DFT results

With DFT (PBEsol), we obtain for In3Bi3SeS7 (space group Cm) an enthalpy of formation of -0.39 eV atom⁻¹.